Calculated properties

r²SCAN predicts that Sc1 Y1 Zn10 in Pmmm, #47 has a heat of formation of -0.30 eV atom⁻¹.
r2SCAN+rVV10 predicts that Ba2 Cl8 Np1 in C2/m, #12 has a heat of formation of -2.62 eV atom⁻¹.
r²SCAN predicts that Ge1 Mg1 Sr1 in P6̄2m, #189 has a heat of formation of -0.59 eV atom⁻¹.
r2SCAN+rVV10 gives Bi1 La2 Sb4 in P4̄m2, #115 a heat of formation of -0.81 eV atom⁻¹.
r2SCAN+rVV10 predicts that Rb4GeS4 in P42/nmc has a heat of formation of -1.24 eV atom⁻¹.
r²SCAN predicts that P2 Rh2 Sr1 in P3₂21, #154 has a heat of formation of -1.10 eV atom⁻¹.
r2SCAN+rVV10 predicts that C₉H₂₀N₂O₄ in Cmc2₁, #36 has a heat of formation of -0.30 eV atom⁻¹.
r²SCAN predicts that ZrNb3O6 in R-3 has a heat of formation of -2.88 eV atom⁻¹.
r2SCAN+rVV10 predicts that RbPdPbBi in R3m has a heat of formation of -0.34 eV atom⁻¹.
r²SCAN gives Sc3Ru2RhAl3 in P-62m a heat of formation of -0.72 eV atom⁻¹.
r²SCAN predicts that Eu3 Lu2 O14 Sb3 in R3̄m, #166 has a heat of formation of -2.74 eV atom⁻¹.
r2SCAN+rVV10 gives C₁₇H₁₀F₆N₂NiOS₂ in P1̄, #2 a heat of formation of -0.40 eV atom⁻¹.
r2SCAN+U predicts that Cu3 F8 Ti1 in C222, #21 has a heat of formation of -2.28 eV atom⁻¹.
r2SCAN+rVV10 gives Cl5 Rb2 Y1 in Pnma, #62 a heat of formation of -2.58 eV atom⁻¹.
r²SCAN predicts that Gd2Co7-type La₂Ni₇ has a heat of formation of -0.26 eV atom⁻¹. Measurements on La2Ni7 (P63/mmc) find a formation enthalpy of -216 kJ/mol.
r²SCAN gives H6 K4 Mg1 in P4/mnc, #128 a heat of formation of -0.27 eV atom⁻¹.
r²SCAN predicts that Ta1 Zn5 in Cmmm, #65 has a heat of formation of -0.02 eV atom⁻¹.
r²SCAN predicts that Ce3Si2S8Br in C2/c has a heat of formation of -1.75 eV atom⁻¹.
r2SCAN+rVV10 predicts that Br6 Ge1 Na2 Zn1 in R3, #146 has a heat of formation of -1.15 eV atom⁻¹.
r²SCAN predicts that C3 La3 Mo1 in Cmcm, #63 has a heat of formation of -0.25 eV atom⁻¹.
r2SCAN+rVV10 predicts that Bi1 Eu1 Rb1 in P4/nmm, #129 has a heat of formation of -0.81 eV atom⁻¹.
r2SCAN+rVV10 gives Na2HPO3·5H2O in Pmn21 a heat of formation of -1.38 eV atom⁻¹. As measured, it has a formation enthalpy of -684.2 kcal/mol for Na2HPO3(H2O)5 (298 K).
r²SCAN predicts that Ag9 Al2 Ba3 in Immm, #71 has a heat of formation of -0.17 eV atom⁻¹.
r²SCAN predicts that K1 Mn1 O6 Ru1 in P312, #149 has a heat of formation of -1.39 eV atom⁻¹.
r²SCAN gives La2 Mg1 Ru2 in C2/c, #15 a heat of formation of -0.21 eV atom⁻¹.
r2SCAN+rVV10 predicts that ordered BiOI₀.₅Cl₀.₅ in P4mm, #99 has a heat of formation of -1.29 eV atom⁻¹.
r2SCAN+rVV10 gives Ca4 N1 Sb1 Se1 in Cmcm, #63 a heat of formation of -1.54 eV atom⁻¹.
r2SCAN+rVV10 predicts that Po2 Ra1 Tl2 in R3̄m, #166 has a heat of formation of -0.83 eV atom⁻¹.
r2SCAN+U predicts that Am3 Mn4 O12 Y1 in Pm, #6 has a heat of formation of -2.79 eV atom⁻¹.
r2SCAN+rVV10 gives C₁₁H₁₆N₄O in P1̄, #2 a heat of formation of -0.12 eV atom⁻¹.
r²SCAN predicts that Np1 O6 Pb1 Pd1 in P3̄1c, #163 has a heat of formation of -1.78 eV atom⁻¹.
r2SCAN+rVV10 predicts that ordered RbI₀.₂Br₀.₈ in Immm, #71 has a heat of formation of -1.92 eV atom⁻¹.